1. NiAlRu$_{2}$ in P2/m, under 5 GPa pressure: DFT-LDA DOS within ~0.2 eV of E$_{F}$ 1.084 states/eV per atom, average Fermi velocity 2.874 10⁵ m/s
2. ordered Hf$_{0.5}$Zr$_{0.5}$ in P-6m2: DFT (PBEsol) DOS within ~0.2 eV of E$_{F}$ 0.909 states/eV per atom, average Fermi velocity 3.044 10⁵ m/s
3. MnP-type FeP in Pnma, +2% equibiaxial strain in (001), other strain components zero: DFT (PBEsol) (remark: not the ground state) DOS within ~0.2 eV of E$_{F}$ 0.491 states/eV per atom, spin polarisation near the Fermi level -47.89 %, maximum site-projected spin moment 0.419 Bohr magnetons, E(ε) − E(0) 13.90 meV/atom, half-trace of the in-plane stress tensor (compression negative) 9.610 GPa; vs measured: unstrained FeP (MnP type, Pnma): ordered moment = 0.41 μB (for Fe, double-helix order)
4. TaRuIrCo in Pmmm: r2SCAN meta-GGA DOS within ~0.2 eV of E$_{F}$ 0.808 states/eV per atom, average Fermi velocity 3.993 10⁵ m/s